1. half-Heusler HfNiSn (F-43m), Sb substituting for Sn, 1 in 8: r²SCAN unit cell dimension a 6.067 Å, average distance from the impurity site to the 4 nearest atoms 2.610 Å, lattice volume change on a per-atom basis -0.127 %
2. Mo3ReTe8 (Pmm2), Sb substituting for Te (site 4 of 4), 12.5% Sb: optB86b-vdW DOS near E$_F$ (about ±0.4 eV) 0.513 states/eV per atom